We ran GGA-PBE on monoclinic LiSiBO₄ in Pc, monoclinic and found that its density is 2.68 g/cm^3, its energy above the lowest-energy combination of other phases is 6 meV per atom and its cohesive energy of the solid is 6.12 eV atom⁻¹.
When tetragonal PaCe in I4₁/amd, tetragonal is calculated with r²SCAN, the formation energy from the elements is 0.1 eV atom⁻¹.
We ran HSE on Na2CrO3 in Cmc21 and found that its computed minimum vertical gap between the valence and conduction bands is 3.17 eV.
When LaCu5Ge3 in Cmcm is calculated with r²SCAN, the cell volume per atom is 16 A^3/atom.